Computed values

PBEsol run on diffusion of B on interstitial sites along the (101) twin boundary in NiSi of MnP type (remark: not checked against measurements) finished: energy of the defect at the boundary minus that of the same defect in bulk NiSi = -2.13 eV